Calculated properties

Q: What does MS-B86bl give for N<sub>3</sub>V<sub>4</sub> (I4/mmm) (keeping the Nb<sub>4</sub>N<sub>3</sub> lattice)?
A: The density of states within about 0.2 eV of the Fermi level is 0.913 states/eV per atom.